DFT results

| Compound | Space group | Case | Functional | Remark | Result | measured |
|---|---|---|---|---|---|---|
| O12Pb5Sn3 | No. 1 | under biaxial strain of +1% in the (001) plane | DFT-PBEsol | doubtful | orientationally averaged electronic relative permittivity ε_r,∞ 7.452; direction-averaged n(0) 2.730 | - |
| triclinic CaGe2O5 | - | under biaxial strain of -1% in the (100) plane | PET-OMat-S (machine-learned potential) | - | lowest ω_opt(Γ) (< 0 if imaginary) 90.90 cm⁻¹ | - |
| TiPd2In | Fm-3m | - | DFT (r2SCAN) | - | average volume per atom 16 Å3/atom | - |
| Ga2GeSe | No. 122 | - | DFT (r2SCAN) | - | formation energy from the elements -0.4 eV per atom | - |
| rock-salt cesium fluoride | - | - | PET-OMAD-S (machine-learned potential) | - | isotropic aggregate V_P 2.909 km s⁻¹; speed of sound (shear waves, polycrystal) 1.519 km s⁻¹; elastic-constant Debye temperature T_D 170.2 K | Debye temperature 245 K |
| Sb2Sn2Te5 | No. 164 | - | DFT (LDA) | - | lowest ω_opt(Γ) (< 0 if imaginary) 32.09 cm⁻¹ | - |
| As2O2Sr2Te3 | No. 12 | - | DFT (r2SCAN) | doubtful | orientationally averaged electronic relative permittivity ε_r,∞ 16.26; direction-averaged n(0) 4.032 | - |
| Mo2SSe3 | C2/m | - | r2SCAN+D3(BJ) | - | lattice parameter a 26.38 Å; lattice constant b 3.267 Å; c-axis lattice parameter 5.656 Å; mass density 6.420 g/cm3; average nearest-neighbour interatomic distance 2.463 Å; lattice angle β of the conventional cell 101.9 ° | - |